First-principles data

Crystal & Symmetry & Functional & Result \\
\hline
Cr$_{2}$HfO$_{8}$(0001) slab & No. 164 & r²SCAN+rVV10 & semilocal IP 8.85 eV; electron affinity (semilocal DFT) 6.50 eV \\
Cu$_{2}$PtRe$_{3}$N$_{6}$ & No. 189 & DFT-r2SCAN & V/N 11 Å^3/atom \\
InGa$_{2}$Te$_{3}$ & No. 12 & DFT-HSE06 & theoretical direct gap E$_{g}$^dir 1.53 eV \\
AgNbMoS$_{4}$ & No. 63 & r²SCAN+rVV10 & V/N 19 Å^3/atom \\